Simulation summary

When Cl substituting for B in Mg2Rh5GaB2 (P4/mbm) (1 in 8) is calculated with DFT (r2SCAN), the a-axis lattice constant is 9.362 Å, the c is 2.966 Å, the average bond length at the dopant site (6 nearest neighbors) is 2.305 Å and the per-atom volume change ΔV/V0 is 2.499 %. When a neutral Sn antisite on the Pb site (site 1 of 2) in lead tin sulfide Pb4SnS5 (C2/m) (30-atom cell, from the pure elements) is calculated with DFT (LDA) (remark: doubtful: it includes the strain energy of another functional's geometry), the formation energy E_f is 0.3 eV. We ran rev-vdW-DF2 on a freestanding sheet of Sn2Pt3SeS9 (Cm) (1 layer) (remark: doubtful) and found that its ionization potential (IP) is 6.0 eV. We ran hybrid DFT (HSE06) on Pt substituting for Ni in Cr3Ni (Pm-3n) (1 in 8) (remark: doubtful: the cells may differ in a second way, such as a distortion that only some of them made, so their differences needn't come from the stated change) and found that its density of states within about 0.4 eV of the Fermi energy is 0.853 states/eV per atom. We ran MACE-MPA-0 (machine-learned potential) on a neutral Y vacancy in Y-Zr-Ni compound YZr2Ni9 (P4/mmm) (48-atom cell, from the pure elements) and found that its formation energy E_f is 2.9 eV. When a neutral Se vacancy (site 3 of 3) in La8P3Se5 (R-3m) (32-atom cell, from the pure elements) is calculated with r²SCAN+rVV10 (remark: doubtful: it includes the strain energy of another functional's geometry), the formation energy E_f is 5.1 eV. We ran hybrid DFT (HSE06) on the (10-10) surface of Fe-Co-Ni compound FeCo8Ni3 (P-31m) (3.7 Å film) and found that its computed band gap is 0.0 eV. We ran DFT (r2SCAN) on Fe3RhPd2 (Cmmm) and found that its magnetic moment per atom is 1.8 Bohr magnetons per atom.